Compound & Space group & System & Functional & Remark & Result & experiment \\
\hline
ordered SnS$_{0.75}$Se$_{1.25}$ & P3m1 & - & r2SCAN meta-GGA & - & density of states within about 0.4 eV of the Fermi level 0.340 states/eV per atom & - \\
Ga$_6$PAs$_3$Sb$_2$ & Cm & at the lattice parameters of In$_6$PAs$_3$Sb$_2$ & DFT-LDA & - & density of states within about 0.4 eV of the Fermi level 0.425 states/eV per atom & - \\
ZrNbRu2Si2 & Pm & +1% uniaxial strain along [100] & DFT (PBE) & - & density of states within about 0.4 eV of the Fermi level 0.653 states/eV per atom; energy relative to the unstrained cell 0.915 meV/atom; uniaxial stress, positive in tension 1.982 GPa & - \\
Fe$_2$PdNi & P4/mmm & at the lattice parameters of Fe$_2$CoNi & DFT (PBEsol) & doubtful & density of states within about 0.4 eV of the Fermi level 1.198 states/eV per atom; largest spin moment on one atom 2.873 μB & - \\
CoNi$_3$Si$_8$ & Cmmm & +4.5% uniaxial deformation along [010] & DFT (PBEsol) & - & density of states within about 0.4 eV of the Fermi level 0.220 states/eV per atom; energy relative to the unstrained cell 9.256 meV/atom; uniaxial stress, positive in tension 4.819 GPa & - \\
VSnSe$_4$ & P2/m & -4.5% uniaxial deformation along [010] & rVV10 & - & density of states within about 0.4 eV of the Fermi level 0.528 states/eV per atom; largest spin moment on one atom 0.886 μB; uniaxial stress, positive in tension -3.629 GPa & - \\
ScTl$_3$C$_3$ & P6$_3$/mmc & - & r2SCAN meta-GGA & - & density of states within about 0.4 eV of the Fermi level 0.179 states/eV per atom & - \\
Sn$_4$SiGeP$_8$ & Pm & - & r2SCAN meta-GGA & - & density of states within about 0.4 eV of the Fermi level 0.138 states/eV per atom & - \\
Ti$_2$NbAlC$_2$ & P3m1 & under 3 GPa & r2SCAN meta-GGA & - & density of states within about 0.4 eV of the Fermi level 0.306 states/eV per atom & - \\
Co$_2$Ni$_3$Si$_{10}$ & Immm & - & DFT (PBE) & - & density of states within about 0.4 eV of the Fermi level 0.185 states/eV per atom & - \\
HfSnGeSiSe$_8$ & P2 & - & optB88-vdW & - & density of states within about 0.4 eV of the Fermi level 0.372 states/eV per atom & - \\
FeS & R-3m & - & DFT (PBEsol) & - & density of states within about 0.4 eV of the Fermi level 0.668 states/eV per atom; largest spin moment on one atom 2.651 μB & FeS (hexagonal): ordered moment = 4 μB (for Fe, neutron diffraction) \\
Mg$_{14}$ZnSb & P-6m2 & - & r2SCAN+rVV10 & - & density of states within about 0.4 eV of the Fermi level 0.363 states/eV per atom & - \\
HfZr$_4$TiN$_6$ & Cm & biaxial ε$_∥$ = -3.6%, (100) plane & r2SCAN meta-GGA & - & density of states within about 0.4 eV of the Fermi level 0.275 states/eV per atom; energy relative to the unstrained cell 47.64 meV/atom; mean in-plane stress, positive in tension -19.25 GPa & - \\
Ta$_2$VNb$_3$C$_6$ & C2/m & - & DFT (PBEsol) & - & density of states within about 0.4 eV of the Fermi level 0.385 states/eV per atom & - \\
Ti3AlC2 & P63/mmc & -3% biaxial strain in the (0001) plane, other dimensions held & r2SCAN meta-GGA & doubtful: the average over energy may be far from the value at the Fermi level itself, and can even change the other way & density of states within about 0.4 eV of the Fermi level 0.306 states/eV per atom & - \\